DFT results

amorphous HfO2 with 6.7 OH per nm², surface Hf atom (bonded to 6 O, and to O of the adsorbate; 3.0 Å below the adsorbate-free surface's top heavy atom) beside intact adsorbed SO2, coverage 0.84 per nm² | r2SCAN ΔSCF on r2SCAN+rVV10 geometries (remark: its lab check passed, but had no case like this; one small patch, and a learned potential made the glass; less sure for a transition metal in a compound) | binding energy offset of the hafnium 4f7/2 photoemission peak from the substrate's own peak 0.39 eV | Hf 4f7/2 XPS shift due to initial-state effects, measured from the substrate's own peak 0.29 eV | screening component of the substrate-referenced hafnium 4f7/2 binding-energy shift 0.10 eV